InGa6P7 (space group P1), neutral In interstitial, 28-atom cell, from the pure elements
functional: LDA
remark: doubtful: it includes the strain energy of another functional's geometry
formation enthalpy: 3.68 eV